{"compound": "TaTi₂ScN₄", "space_group": "I4/mmm, No. 139", "method": "r²SCAN", "volume [Å3/atom]": 10.2}
{"compound": "Tc₅Si₃", "space_group": "I4/mcm, No. 140", "system": "hydrogen in an interstitial position", "method": "r²SCAN", "interstitial hydrogen binding energy [eV]": -0.73, "lattice volume expansion due to a single hydrogen interstitial [Å3]": 3.5, "net cell magnetic moment change ΔM for one added H atom [μB]": 0.00}